Within PBEsol, rhombohedral BaPdInSn in R3m (remark: without LO-TO splitting) is found to have an ω_max(Γ) of 160 cm^-1.